{"formula": "Ba2GeAs2", "sg": "P21/c", "xc": "PBEsol", "formation energy [eV per atom]": -0.92}